First-principles data

Q: What does r²SCAN give for H interstitial near SiO<sub>2</sub>/Si(001) with 1.5% biaxial compression (on the a-SiO<sub>2</sub> side, 1.4 Å from interface 1, bonds: 1 Si at charge +1, 1 O at charge -1) (remark: one site in one model; shallow levels aren't counted)?
A: The thermodynamically stable charge state across the entire band gap of Si is 1 e.